DFT results

Ni3RhAs2 (space group P4mm, No. 99) by DFT (r2SCAN) => atomic volume 12.8 Å³/atom